Calculated properties

r2SCAN+rVV10 run on Zn2Ge3Te5 (space group R3m) finished: density = 5.92 g/cm³, energy above competing phases = 42 meV/atom, cohesive energy = 3.00 eV/atom
phonons alone in r2SCAN, at 300 K run on InBaO (space group No. 51), spin-orbit: if heavy finished: phonon-limited resistivity at 300 K in r2SCAN, with any correction for spin-orbit coupling = 41.03 μΩ cm, mean free path of electrons at 300 K in r2SCAN, with any correction for spin-orbit coupling = 6.5 nm
r2SCAN meta-GGA run on AlCd2AgS4 (space group No. 121) finished: lattice thermal conductivity in its best direction at 300 K by the Boltzmann equation in r2SCAN = 2.29 W/(m K)
r2SCAN+rVV10 run on Ga2AgLiS4 (space group No. 82) finished: net magnetic moment = 0.00 μB/atom
vdW-DF-cx run on Sr3Rh (space group C2/m) finished: density = 3.81 g/cm³, states at Fermi level = 0.67 per eV per atom
r2SCAN, from the Fermi surface run on Ti3O (space group No. 167) finished: mean plasma frequency = 2.00 eV
r2SCAN meta-GGA run on CsIr5S8 (space group C2/m) finished: formation energy = -0.55 eV/atom
r2SCAN meta-GGA run on epsilon-Ti2N, (111)-oriented surface finished: surface energy = 2.49 J/m2
r2SCAN meta-GGA run on SmPd5Cu4 (space group Cmmm) finished: density = 10.59 g/cm³, energy above competing phases = 31 meV/atom, states at Fermi level = 0.31 per eV per atom
HSE06 hybrid DFT run on Nb2TaLiNa2O6 (space group No. 160) finished: computed band gap = 0.21 eV
HSE06 hybrid DFT run on Cd3Te2S (space group No. 9) finished: least vertical distance from the electrons' band to the next, near its edge, in HSE06, up to 5 eV = 1.23 eV, mean mass of the heavier carrier in HSE06 = 0.55 mₑ
r2SCAN meta-GGA run on AcN (space group P63mc) finished: hydrostatic piezoelectric coefficient = 12.9 pC/N, least principal strain coefficient in a field along the polar axis = -20.2 pC/N, largest piezoelectric shear coefficient = 57.3 pC/N, largest coupling of a shear thickness vibration = 22.6 %
r2SCAN+rVV10 run on P4S6 (space group No. 14), (110)-oriented surface finished: surface energy = 0.15 J/m2
r2SCAN+rVV10 run on PbSe4 (space group No. 19) finished: bulk modulus = 18 GPa
r2SCAN, of the electrons alone, at long wavelengths run on Nb3Ga11MgO24 (space group No. 8) finished: refractive index = 2.070, birefringence = 0.342
r2SCAN meta-GGA run on LaAsO (space group No. 12) finished: formation energy = -2.36 eV/atom
r2SCAN+rVV10 run on IrTe2 (space group P-3m1) finished: net magnetic moment = 0.00 μB/atom
r2SCAN meta-GGA run on TaHfZn3N5 (space group No. 4) finished: net magnetic moment = 0.00 μB/atom
r2SCAN meta-GGA run on Ge2NbN4 (space group No. 194) finished: width of the hyperbolic range of photon energy = 0.02 eV, chroma C* = 8, lightness L* = 60, redness a* = -1, yellowness b* = 8, share of sunlight that a flat surface absorbs = 76 %
r2SCAN meta-GGA run on Sr3Hg3Sb4 (space group I-43d), temperature: 300 finished: lattice thermal conductivity along c at 300 K by the Boltzmann equation in r2SCAN = 0.46 W/(m K)
r2SCAN meta-GGA run on SnHf4Ge3Te4 (space group No. 111) finished: density = 8.91 g/cm³, energy above competing phases = 53 meV/atom, cohesive energy = 4.81 eV/atom, states at Fermi level = 0.21 per eV per atom
r2SCAN+rVV10 run on HgSe2 (space group No. 205) finished: volume = 25.4 Å³/atom
r2SCAN meta-GGA run on BiNa3Sb2Se6 (space group No. 2), (10-1)-oriented surface finished: surface energy = 0.26 J/m2
r2SCAN meta-GGA run on Cr4TiMoN6 (space group Pmmn) finished: bulk modulus = 291 GPa